First-principles data

[r²SCAN-D4//PBE0-D3(BJ)] gas-phase reaction NiHBr → Ni + HBr (remark: not checked against measurements; a ground state's spin is unsure; the program warned about an electronic state): reaction enthalpy at 298 K = 220.2 kJ/mol
[DFT-r2SCAN] cubic diamond (C), boron–nitrogen defect pair (B(C)–N(C)), lowest-energy configuration for each charge state: lowest principal value of the elastic dipole (positive if it expands the crystal) (charge -1, Fermi level at the valence band top) = 1.3 eV, middle principal value of the elastic dipole (positive if it expands the crystal) (charge -1, Fermi level at the valence band top) = 1.4 eV, highest principal value of the elastic dipole (positive if it expands the crystal) (charge -1, Fermi level at the valence band top) = 23.9 eV
[DFT-HSE06] missing O atom near the interface of amorphous SiO2 with amorphous InGaZnO4, 1.6 Å into the amorphous SiO2 from interface 1, total charge +2, reaction: H in the O vacancy + H on a nearby anion → the vacancy + H2 (remark: one path at one site in one model; an end point may not be fully relaxed; may include a change elsewhere in the stack; more than one step, with one saddle converged; the path dips below its start; not checked against measurements): forward barrier = 1.07 eV
[binary-encounter-Bethe (BEB) theory on Hartree-Fock orbitals with an ωB97M-V threshold] gaseous MoHCl2, name: dichlorohydridomolybdenum (remark: not checked against measurements; Hartree-Fock's electronic state may differ from DFT's): peak total electron-impact ionization cross section = 11.0 Å², electron energy at the peak of the ionization cross section = 72 eV
[DFT-PBEsol] V3B4 (space group Immm, no. 71) (remark: not checked against measurements): Fermi surface area summed over both spins = 33.9 Å⁻², mean Fermi velocity = 4.60 ×10⁵ m/s, density of states at the Fermi level = 0.403 states/(eV atom)
[RPBE on rescaled rev-vdW-DF2 geometries] substitutional C (Si site, 4.2 Å deep) in Si-terminated RhSi(011) (MnP prototype), c > a > b cell setting (remark: the same calculation in rev-vdW-DF2 missed its lab check on pure metals): substitution energy (C taken from gaseous CH4 minus 2 H2, Si returned to solid Si) = 5.31 eV
[DFT-r2SCAN] InGaZnO4 in the amorphous phase, O atom (bonded to 1 In, 2 Ga and 1 Zn; 3.16 Å from the defect) at an O vacancy (charge 0; the missing O was bonded to 2 In and 1 Ga; nearest metals Ga at 1.7 Å, In at 1.9 Å, In at 2.7 Å, In at 3.5 Å and In at 3.6 Å) (remark: such values missed their lab check; a learned potential made the glass): quadrupole coupling C_Q of ¹⁷O = 4.12 MHz, field-gradient asymmetry η = 0.79
[r²SCAN + a Boltzmann size-effect model] Ti3B4 (space group Immm), (010) top surface, current in that plane and perpendicular to [100], single crystal with fully diffuse surfaces (remark: not checked against measurements; its bulk resistivity comes from a calculation that missed its lab check): thin-film resistivity at 295 K (5 nm thick) = 35.4 μΩ cm, thin-film resistivity at 295 K (10 nm thick) = 28.1 μΩ cm, thin-film resistivity at 295 K (20 nm thick) = 23.9 μΩ cm
[ωB97M-V//PBE0-D3(BJ)] gas-phase reaction InCl(NH2)2 → In(NH2)2 + Cl (remark: not checked against measurements): bond dissociation enthalpy at 298 K = 399.3 kJ/mol, Gibbs energy of reaction at 298 K and 1 bar = 360 kJ/mol, Gibbs energy of reaction at 500 K and 1 bar = 333 kJ/mol, Gibbs energy of reaction at 700 K and 1 bar = 306 kJ/mol
[PBEsol on r²SCAN+rVV10 geometries] a free-standing (001) film of 6 cation layers cut from polar orthorhombic (Pca21) HfO2, polar axis c, with 1 × (O replaced by 2 F) on each face per 26 Å² cell, faces named by its polarization as cut (remark: not checked against measurements; the film left that phase as it relaxed, and what it became depends on the search; rough, as the bare film leaves this phase): energy change from the bare film (per O replaced by 2 F, taking up HF and giving off H2O, negative if favorable) = -2.358 eV
[r²SCAN on r²SCAN+rVV10 geometries] amorphous sp²-bonded BN, reaction B-N + NH3 → B-NH2 + H-N of one molecule with one B-N bond, at one 1.48 Å bond picked for a low transition state, with the attacked B bonded to 3 N, and the leaving N to 3 B at angles of 102° and 143° to the bond (remark: barely checked against measurements; the glass is a bond-switching model; probably about 0.2 eV too low, to judge by coupled cluster on molecules; the highest of 2 saddles): transition-state energy (relative to the free gas and the empty glass) = -0.82 eV, activation barrier (from the molecule's lowest state beside the bond) = 0.24 eV
[r²SCAN+rVV10] 4H-SiC(0001), with one H on each top Si atom, after adsorbing 4.1 HF per nm², cell area 0.98 nm² (remark: a rebuilt layer, which a real surface needn't reach; on the hexagonally stacked one of this polytype's two terraces): mean Bader charge (added H bonded to 1 Si) = -0.70 e, mean H-Si bond length (added H bonded to 1 Si) = 1.480 Å
[RPBE on rescaled r²SCAN geometries] TiSi2 (space group Fddd, no. 70), neutral vacancy on the titanium sublattice, μ_Ti taken from the elemental phase (remark: not checked against measurements): formation energy = 3.83 eV
[harmonic transition-state theory on RPBE//rev-vdW-DF2] reaction H2O* + O* → 2 OH* on Ru(0001) precovered with 11.8 O per nm², A = 1.02 nm²: log10 of the backward rate constant in s⁻¹ (300 °C, per site at unit coverages) = 7.9
[r²SCAN+rVV10 with HSE06 band edges] rhombohedral Sb2Te3, silicon replacing tellurium, lattice site of multiplicity 3 and Wyckoff letter a, bonded to 6 Sb, bond lengths averaging 3.17 Å (remark: a further charge may be stable; this method missed its lab check): highest stable charge = 0.00 e, lowest stable charge = -2 e
[scalar-relativistic LDA] isolated neutral Rb–Nb diatomic system, ΔE = E_pair − ΣE_atom, lowest electronic state identified (remark: not checked against measurements): interaction energy (1.3 Å apart) = 57.08 eV, interaction energy (1.4 Å apart) = 37.78 eV, interaction energy (1.5 Å apart) = 24.92 eV, interaction energy (1.6 Å apart) = 16.27 eV, interaction energy (1.8 Å apart) = 6.533 eV, interaction energy (2 Å apart) = 2.285 eV
[PBEsol ΔSCF on r²SCAN+rVV10 geometries] (2×1)-reconstructed Si0.5Ge0.5(100) with each dimer atom capped by a single H, C atom (in C6H18HfN3; bonded to 3 H and N; one of 6 alike) of the adsorbed product of the step Si-H* + Hf(NMe2)4 → Si-Hf(NMe2)3* + HNMe2, coverage = 0.82/nm2 (remark: not checked against measurements; one random arrangement of the alloy; the product may have lower forms): core-level C 1s binding-energy shift (relative to C bonded to 3 H and N in gaseous Hf(NMe2)4) = -0.20 eV
[r²SCAN ΔSCF on r²SCAN+rVV10 geometries] Mo(110)-(2×1)-O (θ = 1/2, 3-fold hollow sites), surface Mo atom (bonded to 2 O and 10 Mo, and to Mo of the adsorbate; 1.1 Å below the adsorbate-free surface's top heavy atom) beside reacted Mo(C6H6)2 (split into C6H6Mo (on Mo and O) and C6H6 (with no bond to the surface)), coverage = 0.89/nm2 (remark: its lab check passed, but had no case like this; other products may be lower): core-level Mo 3d5/2 binding energy (from the Fermi level, calibrated to one measured line) = 228.11 eV, core-level Mo 3d5/2 binding-energy shift (relative to the substrate's own line) = 0.22 eV, initial-state part of the Mo 3d5/2 shift (relative to the substrate's own line) = 0.14 eV, final-state (screening) part of the Mo 3d5/2 shift (relative to the substrate's own line) = 0.08 eV
[transition-state theory on optB88-vdW//r²SCAN+rVV10] H/O/TiN(111) with a full O layer on the next-layer N sites and an H:O ratio of 1:3, H sitting on O, reaction Mo(CO)6 → Mo(CO)5* + CO, 0.93 nm² supercell, gas pressure 10 Pa (remark: r2SCAN+rVV10 missed its lab check on sticking probabilities; the saddle may be that of another motion): Arrhenius activation energy of the reaction from the adsorbed state (250 °C) = 1.24 eV, log10 of the rate constant of the reaction from the adsorbed state in s⁻¹ (250 °C) = 1.2, log10 of the reverse rate constant in s⁻¹ (250 °C) = 4.9, log10 of the reaction probability per collision (250 °C) = -10.9
[ωB97X-D3(BJ)] product adduct in the gas-phase ligand-exchange reaction of TiF4 with AlCl3 to give TiClF3 and AlCl2F, spin singlet: Ti-F distance (bond that the reaction breaks) = 2.02 Å, Ti-F Mayer bond order (bond that the reaction breaks) = 0.38, Al-Cl distance (bond that the reaction breaks) = 4.05 Å, Al-Cl Mayer bond order (bond that the reaction breaks) = 0.00, Ti-Cl distance (bond that the reaction forms) = 2.15 Å, Ti-Cl Mayer bond order (bond that the reaction forms) = 1.24
[ωB97M-V//ωB97X-D3(BJ)] gaseous AlMe(NMe2)⁻, anion of: (dimethylamido)(methyl)aluminium: ground-state spin multiplicity = 1
[ωB97X-D3(BJ)] gaseous Bi(NMe2)2⁻, singlet, anion of: bis(dimethylamido)bismuth: Bi-N distance (center to ligand) = 2.195 Å, N-Bi-N angle = 99 degrees
[r²SCAN+rVV10] adsorbed C2H4 on bare Rh(111), adsorbed as the whole molecule, 1.01 per square nanometre (remark: this method missed its lab check): adsorption energy (negative if bound) = -1.49 eV
[ωB97M-V//ωB97X-D3(BJ)] gaseous IrF2Cl2, name: dichlorodifluoroiridium: ground-state spin multiplicity = 4